monoclinic HfO2(-111), starting from the bare surface, with 2 Cl put in place of O at 1.5 per nm², recoil ejection of HfCl from the surface, kick along the outward normal to the group HfCl as a whole with ligands that it shared with its neighbours, which has 6 Hf-O, 1 Hf-Cl and 1 Cl-Hf bonds to the surface and whose Hf lies 2.49 Å below the highest atom, 1.31 nm² cell at 0 K
functional: PBEsol on r2SCAN geometries
remark: not checked against measurements
single-point removal energy of neutral HfCl with no geometry optimization: 21.46 eV

initially bare Si(111), with adatoms and rest atoms (2×2), then modified (added H: 15.6 per nm²), recoil ejection of SiH3 from the surface, kick along the outward normal to the group SiH3 as a whole, which has 1 Si-Si bond to the surface and whose Si lies 0.73 Å below the highest atom, 1.54 nm² cell at 0 K
functional: r²SCAN
remark: this method missed its lab check on differences between elements' cohesive energies
single-point removal energy of neutral SiH3 with no geometry optimization: 2.99 eV